First-principles data

Formula  System  Theory  Remark  Ge 2p ΔBE (initial-state part, ref. mean BE inside Si0.5Ge0.5 without the defect) [eV]  Total Ge 2p BE shift minus its initial-state part (ref. mean line inside defect-free Si0.5Ge0.5) [eV]
fully strained Si0.5Ge0.5 epilayer on (001)-oriented silicon  Ge atom (bonded to 3 Si at 2.40 to 2.49 Å; 2.1 Å from the defect's centre; 7.8 Å into the Si0.5Ge0.5 from the other interface) at a Si vacancy (charge -1; spin moment 1 μB; 7.7 Å into the Si0.5Ge0.5 from the interface) in a stack  PBEsol ΔSCF on HSE06 geometries  atoms' shifts narrowly missed their lab check; one small model of the interface  -0.56  -0.20